Computed values

Al2SbAs (P-4m2), interstitial K, an ordered alloy
functional: DFT-HSE06
r_min(K–Al), charge state q = +1: 2.83 Å